crystal & space group & functional & magnetization M [μ_B/atom] & measured \\
\hline
UIr2Ge2 & P4/nmm & DFT-PBE & 0.0 & - \\
alpha-LiSiON & - & DFT-PBE & 0.0 & - \\
ZnCo4O5 & P-4m2 & r²SCAN+U & 0.0 & - \\
Li6NI2Br & I4/m & DFT (r2SCAN) & 0.0 & - \\
BaCr2F7 & C2 & DFT (r2SCAN) & 0.7 & - \\
LuMn2C2 & P-3m1 & DFT (r2SCAN) & 0.0 & - \\
NaCuPdBr6 & R3 & DFT (r2SCAN) & 0.0 & - \\
Hg2Ni3PdS6 & P-3m1 & r²SCAN+rVV10 & 0.0 & - \\
KAg2AsO4 & I-42m & DFT-PBE & 0.0 & - \\
LaMgNi & Pnma & DFT-PBE & 0.0 & - \\
potassium metagallate (KGaO2) & I-42d & r²SCAN+U & 0.0 & - \\
Li2MnH5 & Cmcm & DFT-PBE & 0.0 & - \\
spinel NFO & Fd-3m & r²SCAN+U & 0.4 & saturation moment per atom = 0.329 μB (inverse spinel, 0 K) \\
La3Ag3Sb4 & I-43d & DFT (r2SCAN) & 0.0 & - \\
LaOsSi & P4/nmm & r²SCAN+rVV10 & 0.0 & - \\
K2Hg6S7 & P-42_1m & HSEsol & 0.0 & - \\